Formula	Functional	Band offset CBM(second layer) − CBM(first layer) [eV]	Band offset VBM(first layer) − VBM(second layer) [eV]	Calculated energy gap of the first layer [eV]	Calculated energy gap of the second layer [eV]
Al0.75Ga0.25Sb/AlAs0.125Sb0.875, strained to GaSb (001)	HSE06 with spin–orbit coupling	-0.027	0.185	1.350	1.508